low-temperature argyrodite Cu8GeS6 / r2SCAN / high-frequency dielectric constant 9.94 / phonon contribution to the static permittivity 6.85 / refractive index 3.15 / optical birefringence 0.130 / R (below Eg) 0.269 / high-frequency polarizability α∞ 42.5 Å³ per formula unit
CrP3O9 [P2_1/c], T = 300 K / r²SCAN+U / κL along a in a single 100 nm grain 1.6 W/(m K) / κL along b in a single 100 nm grain 1.4 W/(m K) / intragranular κ_lat along the c axis (grain size 100 nm) 1.9 W/(m K)
MgAl2TiO6 [R3] / r2SCAN / static dielectric constant ε0 14.2
monoclinic Ga2S3, electrons as charge carriers / HSE06 with spin–orbit coupling / maximum S²σ/τ at 300 K for abs(S) ≥ 100 μV/K 2.1 ×10¹⁰ W/(m K² s) / maximum S²σ/τ at 600 K for abs(S) ≥ 100 μV/K 5.9 ×10¹⁰ W/(m K² s)
Ba3ZrNb4O15 [P4bm] / r2SCAN / spontaneous polarisation 31.5 μC/cm2 / upper bound on the polarization switching barrier 4.9 meV/atom / upper bound to the double-well depth of the polar distortion 4.9 meV/atom / upper limit on the intrinsic ferroelectric switching field Esw 2.7 MV/cm / energy difference ΔE (non-polar reference minus polar structure) 4.9 meV/atom
PbSe2 [Pa-3], electrons / r²SCAN with spin–orbit coupling (remark: The undoped crystal's own electrons and holes change the coefficient by 10 μV/K or more up to 10¹⁹ per cm³ at 600 K and up to 10²⁰ at 900 K, and the second set's often at heavier doping and lower temperature too. Those values, of which some even have their sign reversed, hang on the gap, and on giving electrons and holes the same relaxation time. r2SCAN usually makes a gap too narrow. HSE06 gives these bands a gap of 0.32 eV) / S at carrier concentration 1e+18 cm⁻³ and T = 300 K -177 uV/K / S at carrier concentration 1e+19 cm⁻³ and T = 300 K -103 uV/K / S at carrier concentration 1e+20 cm⁻³ and T = 300 K -158 uV/K / S at carrier concentration 1e+21 cm⁻³ and T = 300 K -94 uV/K
MgCN2 [R-3m], p-type conduction / HSE06 with spin–orbit coupling / S at carrier concentration 1e+18 cm⁻³ and T = 300 K 641 uV/K / S at carrier concentration 1e+19 cm⁻³ and T = 300 K 443 uV/K / S at carrier concentration 1e+20 cm⁻³ and T = 300 K 250 uV/K / S at carrier concentration 1e+21 cm⁻³ and T = 300 K 89 uV/K
Mn2Pd3O8 [C2/m], at 300 K / r²SCAN+U / 50% thermal conductivity accumulation frequency at 100 nm grain size 84 cm⁻¹ / 90% thermal conductivity accumulation frequency at 100 nm grain size 196 cm⁻¹
Y3Ag3SnS8 [R-3m] / r²SCAN with spin–orbit coupling (remark: The undoped crystal's own electrons and holes change the coefficient by 10 μV/K or more up to 10¹⁹ per cm³ at 600 K and up to 10²⁰ at 900 K, and the second set's often at heavier doping and lower temperature too. Those values, of which some even have their sign reversed, hang on the gap, and on giving electrons and holes the same relaxation time. r2SCAN usually makes a gap too narrow. HSE06 gives these bands a gap of 1.05 eV) / ni at 300 K 5.6e+15 per cm³ / ni at 600 K 1.3e+18 per cm³ / ni at 900 K 1e+19 per cm³
CuSnIrS4 [Imma], at 600 K / r2SCAN / median free path of the heat carriers 40 nm / median heat-carrier speed 2.6 km s⁻¹ / median relaxation time of heat-carrying phonons 15 ps
Ba(AsF6)2 [P1] / r2SCAN (remark: signs depend on the cell's orientation) / SHG coefficient d13 0.01 pm/V / SHG coefficient d11 0.01 pm/V / SHG coefficient d31 0.01 pm/V / SHG coefficient d12 0.00 pm/V
AgCd2GaS4 [Pmn2_1], T = 300 K / r2SCAN / phonon thermal conductivity along the a axis 1.9 W/(m K) / κph ∥ b 1.7 W/(m K) / c-axis lattice thermal conductivity 1.9 W/(m K)
RuSbO4 [P2_1/c], T = 600 K / r2SCAN / phonon thermal conductivity along the a axis 17 W/(m K) / κph ∥ b 15 W/(m K) / c-axis lattice thermal conductivity 18 W/(m K)
paracostibite CoSbS, p-type conduction / r²SCAN with spin–orbit coupling (remark: The undoped crystal's own electrons and holes change the coefficient by 10 μV/K or more up to 10¹⁹ per cm³ at 600 K and up to 10²⁰ at 900 K, and the second set's often at heavier doping and lower temperature too. Those values, of which some even have their sign reversed, hang on the gap, and on giving electrons and holes the same relaxation time. r2SCAN usually makes a gap too narrow. HSE06 gives these bands a gap of 1.32 eV) / max. power factor/τ (T = 300 K) 16 ×10¹⁰ W/(m K² s) / max. power factor/τ (T = 600 K) 32 ×10¹⁰ W/(m K² s) / max. power factor/τ (T = 900 K) 39 ×10¹⁰ W/(m K² s)
ZnAlON [Pmc2_1] / r2SCAN / 44 component of the elastic stiffness tensor in Voigt notation 48.3 GPa / 55 component of the elastic stiffness tensor in Voigt notation 70.1 GPa / 66 component of the elastic stiffness tensor in Voigt notation 75.1 GPa
BeZnGe2As4 [I-4] / HSE06 with spin–orbit coupling / intrinsic σ/τ along the a axis at 600 K 4e-05 ×10¹⁸ per Ω m s / intrinsic σ/τ along the a axis at 900 K 0.0042 ×10¹⁸ per Ω m s / undoped electrical conductivity over relaxation time along the c axis at 600 K 3.1e-05 ×10¹⁸ per Ω m s / undoped electrical conductivity over relaxation time along the c axis at 900 K 0.0034 ×10¹⁸ per Ω m s